Task: estimate the PBEsol result for the (110) surface of Ga2OF4 [No. 9].
Answer: specific surface energy 0.56 J/m^2

Task: estimate the r²SCAN result for the (100) surface of Sm4MgRh [No. 216].
Answer: specific surface energy 1.07 J/m^2

Q: What does r²SCAN give for Tm5Lu3O12 [No. 148]?
A: The mass density is 9.29 g/cm³ and the decomposition energy (negative if stable) is 0 meV per atom.

Task: estimate the r²SCAN result for HfTaSi [No. 69].
Answer: bulk elastic modulus 185 GPa

Task: estimate the HSE06, of the electrons alone, at long wavelengths result for Ca3Mg2O2N2 [No. 166].
Answer: birefringence Δn 0.008 and optical refractive index 2.019

Task: estimate the r²SCAN+rVV10 result for (OF2)(SF6) [No. 8].
Answer: mass density 2.53 g/cm³, decomposition energy (negative if stable) 34 meV per atom and atomization energy per atom 2.67 eV per atom

Task: estimate the r²SCAN result for the (100) surface of CsTaW2N6 [No. 88].
Answer: ionization potential 5.54 eV

Task: estimate the r²SCAN+rVV10 result for the (20-1) surface of BaAl2Sb4 [No. 12].
Answer: specific surface energy 0.37 J/m^2